Simulation summary

According to r2SCAN meta-GGA, substitutional P on the Se site in ordered CdSe0.125Te0.875 (P3m1, No. 156) (site fraction 1/4) has a substitution energy E_sub of 2.20 eV. According to SCAN+rVV10, substitutional Bi on the Sb site in Y4SiSb2 (I-42d, No. 122) (site fraction 1/8) (remark: doubtful: it includes the strain energy of another functional's geometry) has a substitution energy E_sub of 0.44 eV. According to r2SCAN+rVV10, Ag substituting for Pd (12-fold site) in YPd5Al (P4/mmm) (1 in 20) has a substitution energy E_sub of 0.48 eV. According to PET-OMAD-S (machine-learned potential), substitutional Sr on the Y site in Y3AuAl3Ge2 (P31m, No. 157) (site fraction 1/9) has a substitution energy E_sub of 0.80 eV. At the DFT (PBEsol) level, substitutional La on the Y site in YNiGe (Pnma, No. 62) (site fraction 1/8) shows a substitution energy E_sub of 0.64 eV. At the PET-OMat-S+D3(BJ) (machine-learned potential) level, Se substituting for Te in TeI4 (P-1) (1 in 6) shows a substitution energy E_sub of 0.83 eV. According to r2SCAN+SOC, Sn substituting for Zn in Mg4NiZn (Fmmm) (1 in 4) (remark: doubtful: it includes the strain energy of another functional's geometry) has a substitution energy E_sub of -0.16 eV. According to r2SCAN+SOC, Ge substituting for Sn (6-fold site) in PdNiAu2Sn4 (P2/m) (1 in 16) (remark: doubtful: it includes the strain energy of another functional's geometry) has a substitution energy E_sub of 0.44 eV. According to SCAN, Se substituting for Si in Mg2Si (Fm-3m) (1 in 16) (remark: doubtful: it includes the strain energy of another functional's geometry) has a substitution energy E_sub of -0.87 eV. At the HSE06 hybrid DFT level, substitutional Tl on the Zn site in InGaZnO4 (R3m, No. 160) (site fraction 1/4) (remark: doubtful: it includes the strain energy of another functional's geometry) shows a substitution energy E_sub of 3.46 eV. At the optB88-vdW level, substitutional Co on the Ni site (site 2 of 2) in TiNi3Si8 (R-3m, No. 166) (site fraction 1/12) (remark: doubtful: it includes the strain energy of another functional's geometry) shows a substitution energy E_sub of -0.67 eV. At the HSE06 hybrid DFT level, In substituting for Au (site 2 of 3) in La2Au4AgGa3 (C222) (1 in 12) shows a substitution energy E_sub of 0.19 eV.